Within r2SCAN, Co5Pt4(100) surface in I4/mmm (7.8 Å film) is found to have a mean nearest-neighbor separation of 2.449 angstrom, a slab thickness between the outermost nuclei of 6.724 angstrom and a shortest interatomic distance of 2.349 angstrom.
Within HSE06, the Br_S defect (site 1 of 3) in Cd5ZnS6 in P31m (1 in 18) (remark: doubtful: it includes the strain energy of another functional's geometry) is found to have a substitution energy E_sub of 1.2 eV.
Within PBEsol, Ti4CO in I41md is found to have a ΔH_f of -1.4 eV/atom.
Within LDA, the (100) surface of Ni2AuCu in I-4m2 (3.7 Å film) (remark: doubtful: it includes the strain energy of another functional's geometry) is found to have a surface energy per unit area of 2.4 J m-2.